Simulation summary

| formula | space group | case | functional | surface energy [J/m²] |
|---|---|---|---|---|
| AgCrS2 | R3m | (11-20) surface, 5.2 Å film | SevenNet-l3i5 (machine-learned potential) | 0.50 |
| HfO2 | P42/nmc | (100) surface, 7.1 Å film | DFT (PBEsol) | 1.21 |